## unsupported (-111) nanosheet comprising 6 cationic layers of m-HfO2 (P21/c), 2 Hf of the outermost cation layer replaced by Dy, with 1 O vacancy, per 44 Å² cell, no adsorbates
one-shot HSE06 on r²SCAN+rVV10 orbitals and geometries results
remark: the same calculation in r2SCAN+rVV10 missed its lab check
segregation energy from the film's middle (negative if favorable): -1.136 eV per Dy